First-principles data

crystal & space group & system & theory & remark & initial-state C 1s core-level shift (CLS) in binding energy vs. pristine bulk, mean over 2 atoms 2.2 Å from the defect centre [eV] & Si 2p XPS binding energy shift from the pristine host (initial-state approximation, one atom 2.6 Å away from the defect center) [eV] & C 1s XPS binding energy shift from the pristine host (initial-state approximation, one atom 2.7 Å away from the defect center) [eV] & initial-state Si 2p core-level shift (CLS) in binding energy vs. pristine bulk, mean over 2 atoms 2.7 Å from the defect centre [eV] & Si 2p XPS binding energy shift from the pristine host (initial-state approximation, one atom 2.9 Å away from the defect center) [eV] & initial-state C 1s core-level shift (CLS) in binding energy vs. pristine bulk, mean over 2 atoms 3.1 Å from the defect centre [eV] \\
\hline
4H-SiC & P63mc & F on C's site next to Ga on Si's site, 4H polytype, charge 0, on the Si site with 4 C at 1.89 to 1.90 Å and the C site with 4 Si at 1.89 Å & r2SCAN meta-GGA & such values missed their lab check & -0.29 & 0.77 & -0.07 & 0.08 & -0.04 & -0.05 \\